First-principles data

crystal; case; method; remark; C-13 isotropic hyperfine constant (A_iso) on the maximum-spin atom, charge state 0 [MHz]
C DB backed by three Si atoms near the 4H-SiC(1-100)/SiO2 interface; 0.4 Å into the 4H-SiC from interface 1; DFT-HSE06; "one site in one model; this method missed its lab check"; 98.8